r2SCAN run on interstitial W in PSG, P/Si = 0.125, charge 0, mean over cells' lowest sites (remark: this method missed its lab check; the glass is a bond-switching model) finished: first-neighbour distance of the W atom = 1.70 Å
r2SCAN run on Si in Fd-3m, W on Si's site at the 90° Shockley partial, Burgers vector 1/6⟨112⟩, line along ⟨110⟩, glide plane (111), core structure: glide set, with the single-period reconstruction, one defect per 15.4 Å of line finished: shortest bond length of W at the dislocation core in the 0 charge state = 2.31 Å, q_Löwdin(W) at the dislocation core, defect charge q = 0 = 0.31 e, distance of the lowest-energy site from the dislocation core centre, charge state 0 = 1.6 Å, excess Voronoi volume of its most stable site in the clean dislocation core, for charge state 0 = 1.1 %